First-principles data

compound; space group; theory; result
cubic TaNbVMo; F4̄3m; r²SCAN; density of states at the Fermi level with spin-orbit coupling 0.88 per eV per atom
monoclinic Ba₂FeV₂O₉; P2₁/m; r2SCAN+U; "average QTAIM charge of Ba 1.68 e; average QTAIM charge of Fe 2.00 e; average QTAIM charge of V 2.25 e; average QTAIM charge of O -1.10 e"
SrLa2Mg9; R-3m; r²SCAN; "average QTAIM charge of Sr 1.28 e; average QTAIM charge of La 0.82 e; average QTAIM charge of Mg -0.32 e"
monoclinic KBaPdF₆; Cm; r2SCAN shifted to the HSE06 gap; "n_∞ 1.66; electronic dielectric constant 2.74; refractive index at 589 nm 1.69; Δn (long-wavelength limit) 0.067; double refraction for 589 nm light 0.079; Abbe number V_d 28"